1. Zr-Hf-Ir compound Zr2Hf3Ir [R-3m]: HSE lowest optical phonon frequency at Γ (imaginary shown as negative) 52.08 cm⁻¹
2. B5N3PAs [Imm2]: r²SCAN lowest optical phonon frequency at Γ (imaginary shown as negative) 181.3 cm⁻¹, mean phonon thermal conductivity κph at a temperature of 300 K 74.57 W/mK, orientation-averaged phonon thermal conductivity at 300 K for isotopically pure material 78.19 W/mK